Calculated properties

Pca2_1 HfO2 (101) slab in vacuum (8 cation layers), polar axis c, with 3 HF taken up on each face per 36 Å² cell
functional: r2SCAN+rVV10
remark: not checked against measurements; it may have no barrier to the lower form; sensitive to the arrangement of H; only metastable
vacuum level at the polarization's positive face minus that at its negative face: -2.46 eV

Al in fcc Rh: grain-boundary diffusion, Σ9 (221)[1-10] symmetric tilt
functional: DFT (r2SCAN)
remark: this method missed its lab check
energy of the substitutional Al above the most stable state of Al there: 0.00 eV
energy of the pair of substitutional Al and a vacancy on Rh sites above the most stable state of Al there: 1.28 eV
energy of the Al interstitial or interstitialcy above the most stable state of Al there: 0.92 eV

single Co adatom on Ta(110) with 0.25 ML Ti substituted into the top layer
functional: transition-state theory on RPBE with PBEsol's prefactor
remark: not checked against measurements; functionals disagree on its spin; the added element's arrangement is assumed; the prefactor is assumed, and may be tenfold off
rate per path of exchange with a surface atom (25 °C): 2.7e-10 s⁻¹
rate per path of exchange with a surface atom (100 °C): 6.6e-06 s⁻¹
rate per path of exchange with a surface atom (250 °C): 0.66 s⁻¹
rate per path of exchange with a surface atom (400 °C): 390 s⁻¹

regular O atom (as a self-trapping site) near the interface of amorphous Al2O3 on amorphous InGa3Zn2O8, 3.8 Å into the amorphous Al2O3 from interface 2, at a site bonded to 2 Al
functional: DFT (r2SCAN)
remark: one site in one model; shallow levels aren't counted
stable charge with the Fermi level at the VBM of amorphous InGa3Zn2O8: 1 e
stable charge with the Fermi level at the CBM of amorphous InGa3Zn2O8: 0.00 e